Simulation summary

Calculations on Ir$_{Ge}$ in diamond-cubic Ge (defect charge -1, lattice constants taken from experiment) with DFT-r2SCAN (remark: the ground state's spin is unsure) yield a Bader charge of Ge (mean over 3 atoms 2.3 Å from the defect's centre) of 0.24 e, a Bader charge of Ge (one atom 2.4 Å from the defect's centre) of 0.03 e, a Bader charge of Ge (mean over 9 atoms 3.9 Å from the defect's centre) of 0.00 e and a Bader charge of Ge (mean over 3 atoms 4.2 Å from the defect's centre) of -0.01 e.